{"formula": "dried amorphous SiO2, with strained, exposed Si and 1.4 free OH per nm²", "case": "Hf atom (bonded to 4 I, and to O of the surface) of intact adsorbed HfI4, coverage 0.69 per nm²", "xc": "PBEsol ΔSCF on r2SCAN+rVV10 geometries", "remark": "its lab check passed, but had no case like this; one small patch, and a learned potential made the glass; the surface is metastable, as it has a lower form; its calibration, in a metal, may not carry over; at best metastable, as a reacted form is lower; less sure for a transition metal in a compound", "Hf 4f7/2 BE (vs. E_vac of the adsorbate-free surface, one-point calibration to experiment) [eV]": 22.40}
{"formula": "hydroxylated m-HfO₂(1̄11) slab with 2.3 singly coordinated and 2.3 bridge-bonded OH groups per nm² of surface", "case": "surface Hf atom (bonded to 5 O, and to O of the adsorbate; 1.5 Å below the adsorbate-free surface's top heavy atom) beside intact adsorbed butanal, areal coverage of 0.76 per square nanometer", "xc": "HSE06 ΔSCF on r2SCAN+rVV10 geometries", "remark": "its lab check passed, but had no case like this; its calibration, in a metal, may not carry over; a bond of the surface opens; less sure for a transition metal in a compound", "Hf 4f7/2 BE (vs. E_vac of the adsorbate-free surface, one-point calibration to experiment) [eV]": 21.18}
{"formula": "chlorine-passivated Si(100)-2×1 surface with a single Cl on every dimer atom", "case": "Hf atom (bonded to 4 F, and to 2 Cl of the surface) of intact adsorbed HfF4, areal coverage of 0.85 per square nanometer", "xc": "r2SCAN ΔSCF on r2SCAN+rVV10 geometries", "remark": "its lab check passed, but had no case like this; its calibration, in a metal, may not carry over; at best metastable, as a reacted form is lower; less sure, as electrons probably drifted into a level that the hole pulls down; less sure for a transition metal in a compound", "Hf 4f7/2 BE (vs. E_vac of the adsorbate-free surface, one-point calibration to experiment) [eV]": 22.96}
{"formula": "(0001) surface of β-Si₃N₄ with OH and NH coverages of 6.0 and 6.0 nm⁻²", "case": "Hf atom (bonded to 4 Cl, and to O of the surface) of intact adsorbed HfCl4, areal coverage of 0.67 per square nanometer", "xc": "PBEsol ΔSCF on r2SCAN+rVV10 geometries", "remark": "its lab check passed, but had no case like this; the surface is metastable, as it has a lower form; its calibration, in a metal, may not carry over; a bond of the surface opens; less sure for a transition metal in a compound", "Hf 4f7/2 BE (vs. E_vac of the adsorbate-free surface, one-point calibration to experiment) [eV]": 22.48}
{"formula": "clean (110) surface of tungsten", "case": "Hf atom (bonded to 4 Br, and to W of the surface) of intact adsorbed HfBr4, areal coverage of 0.88 per square nanometer", "xc": "r2SCAN ΔSCF on r2SCAN+rVV10 geometries", "remark": "its lab check passed, but had no case like this; its calibration, in a metal, may not carry over; at best metastable, as a reacted form is lower; less sure for a transition metal in a compound", "Hf 4f7/2 BE (vs. EF, one-point calibration to experiment) [eV]": 15.33}
{"formula": "Si₀.₅Ge₀.₅(100)(2×1) surface with one hydrogen atom bonded to each end of every dimer", "case": "Hf atom (in Cl3Hf; bonded to 3 Cl, and to Si of the surface) of the adsorbed product of the step Si-H* + HfCl4 → Si-HfCl3* + HCl, areal coverage of 0.82 per square nanometer", "xc": "HSE06 ΔSCF on r2SCAN+rVV10 geometries", "remark": "its lab check passed, but had no case like this; one random arrangement of the alloy; its calibration, in a metal, may not carry over; the product may have lower forms; less sure, as electrons probably drifted into a level that the hole pulls down; less sure for a transition metal in a compound", "Hf 4f7/2 BE (vs. E_vac of the adsorbate-free surface, one-point calibration to experiment) [eV]": 21.52}